Computed values

compound	space group	system	method	remark	ΔE_sub [eV]
Ti₂Si₃C₅	I4̄m2, No. 119	Hf dopant on a Ti site, on 1 of 10 sublattice sites	r2SCAN+D3(BJ)	doubtful: the cell isn't fully relaxed	0.2